wurtzite zinc(II) oxide was studied in r2SCAN+D3, where its highest phonon at Γ with LO-TO splitting equals 574 cm⁻¹. Measurements on it find a zone-centre LO phonon of 574 cm⁻¹ (wurtzite, A1, bulk, Raman).

Within HSEsol, rhombohedral Sb2Te3 (R-3m) is found to have a highest phonon at Γ with LO-TO splitting of 178 cm⁻¹.

C (Fd-3m) was studied in LAK (remark: the same as without the splitting, since it has no polar mode), where its highest phonon at Γ with LO-TO splitting equals 1342 cm⁻¹. As measured, it has a zone-centre LO phonon of 39.9 THz (diamond, 300 K, degenerate TO/LO mode, Raman spectroscopy).

MgO (Fm-3m) was studied in r2SCAN, where its highest phonon at Γ with LO-TO splitting equals 723 cm⁻¹ and its LO phonon at Γ equals 723 cm⁻¹. Measurements on it find a zone-centre LO phonon of 725 cm⁻¹ (295 K, from zero of dielectric function, infrared reflectivity fit).

rock-salt indium(II) telluride was studied in optB88-vdW (remark: the same as without the splitting, since it is a metal in optB88-vdW), where its highest phonon at Γ with LO-TO splitting equals 80.4 cm⁻¹.

rock-salt europium monosulfide was studied in PBEsol (remark: the same as without the splitting, since it is a metal in PBEsol), where its highest phonon at Γ with LO-TO splitting equals 221 cm⁻¹. As measured, EuS (Fm-3m) has a zone-centre LO phonon of 266 cm⁻¹ (300 K).

Nb2CAs MAX phase was studied in r2SCANh (remark: the same as without the splitting, since it is a metal in r²SCANh), where its highest phonon at Γ with LO-TO splitting equals 609 cm⁻¹.

Within HSEsol, α-potassium hydrogen fluoride (No. 140) is found to have a highest phonon at Γ with LO-TO splitting of 1819 cm⁻¹.

Within vdW-DF-cx, ilmenite cobalt metatitanate (remark: the same as without the splitting, since it is a metal in vdW-DF-cx) is found to have a highest phonon at Γ with LO-TO splitting of 649 cm⁻¹.

Within MS2, AlTi2C MAX phase (No. 194) (remark: the same as without the splitting, since it is a metal in MS2) is found to have a highest phonon at Γ with LO-TO splitting of 660 cm⁻¹.

K3SbS4 (potassium tetrathioantimonate) (No. 36) was studied in HSE06, where its highest phonon at Γ with LO-TO splitting equals 400 cm⁻¹.

Within r2SCAN, WOCl4 (tungsten(VI) oxytetrachloride) (No. 79) is found to have a highest phonon at Γ with LO-TO splitting of 922 cm⁻¹.

Within PBE, kalininite (zinc thiochromite) is found to have a highest phonon at Γ with LO-TO splitting of 371 cm⁻¹.

Within PBE+D3, GdFeO3 (Pnma) is found to have a highest phonon at Γ with LO-TO splitting of 557 cm⁻¹.

SrFe2As2 (strontium iron arsenide) (No. 139) was studied in MS2 (remark: the same as without the splitting, since it is a metal in MS2), where its highest phonon at Γ with LO-TO splitting equals 268 cm⁻¹.

rock-salt NbC (Fm-3m) was studied in PBEsol (remark: the same as without the splitting, since it is a metal in PBEsol), where its highest phonon at Γ with LO-TO splitting equals 541 cm⁻¹.

chalcopyrite copper iron disulfide was studied in optB88-vdW (remark: the same as without the splitting, since it is a metal in optB88-vdW), where its highest phonon at Γ with LO-TO splitting equals 362 cm⁻¹.

Within RPBE, Ti3AlC2 (titanium aluminium carbide 312) (No. 194) (remark: the same as without the splitting, since it is a metal in RPBE) is found to have a highest phonon at Γ with LO-TO splitting of 643 cm⁻¹.

B1 lithium chloride was studied in revPBE+D3, where its highest phonon at Γ with LO-TO splitting equals 421 cm⁻¹ and its LO phonon at Γ equals 421 cm⁻¹. When LiCl (Fm-3m) is measured, the zone-centre LO phonon is 398 cm⁻¹ (NaCl type, infrared reflectivity oscillator fit).

AlTa4C3 MAX phase was studied in BLYP (remark: the same as without the splitting, since it is a metal in BLYP), where its highest phonon at Γ with LO-TO splitting equals 668 cm⁻¹.

Within HSE06, zinc-blende AlP (F-43m) is found to have a highest phonon at Γ with LO-TO splitting of 505 cm⁻¹ and a LO phonon at Γ of 505 cm⁻¹. When it is measured, the zone-centre LO phonon is 61.98 meV (zincblende, 300 K).

PtSe2 (platinum(IV) selenide) (No. 164) was studied in optB88-vdW (remark: the same as without the splitting, since it is a metal in optB88-vdW), where its highest phonon at Γ with LO-TO splitting equals 211 cm⁻¹.

T′-phase neodymium copper oxide was studied in vdW-DF2 (remark: the same as without the splitting, since it is a metal in vdW-DF2), where its highest phonon at Γ with LO-TO splitting equals 475 cm⁻¹.

ZnMn2O4 (I41/amd) was studied in r2SCAN+U, harmonic (remark: with Born charges and ε∞ in PBEsol+U), where its highest phonon at Γ with LO-TO splitting equals 690 cm⁻¹.

ilmenite magnesium metatitanate was studied in revPBE, where its highest phonon at Γ with LO-TO splitting equals 768 cm⁻¹.

Within revPBE, Ruddlesden-Popper distrontium titanate (No. 139) is found to have a highest phonon at Γ with LO-TO splitting of 665 cm⁻¹.

pyrochlore yttrium dititanate was studied in HSEsol, where its highest phonon at Γ with LO-TO splitting equals 816 cm⁻¹.

CaWO4 (I41/a) was studied in RPBE, where its highest phonon at Γ with LO-TO splitting equals 883 cm⁻¹.

diamond cubic Si (Fd-3m) was studied in PET-OMAD, harmonic, on a structure that the potential relaxed and DFT didn't (remark: the same as without the splitting, since it has no polar mode), where its highest phonon at Γ with LO-TO splitting equals 506 cm⁻¹. When it is measured, the zone-centre LO phonon is 15.5 THz (degenerate LO and TO at zone centre).

1T-platinum(IV) sulfide was studied in revPBE+D3 (remark: the same as without the splitting, since it is a metal in revPBE+D3), where its highest phonon at Γ with LO-TO splitting equals 347 cm⁻¹.

Within LDA, zinc-blende aluminium arsenide (No. 216) is found to have a highest phonon at Γ with LO-TO splitting of 395 cm⁻¹ and a LO phonon at Γ of 395 cm⁻¹. As measured, it has a zone-centre LO phonon of 402 cm⁻¹ (300 K).

rock-salt thulium(II) telluride (No. 225) (4f in valence) was studied in RPBE (remark: the same as without the splitting, since it is a metal in RPBE), where its highest phonon at Γ with LO-TO splitting equals 108 cm⁻¹. In experiments on it, the zone-centre LO phonon is 146 cm⁻¹ (IR reflectivity).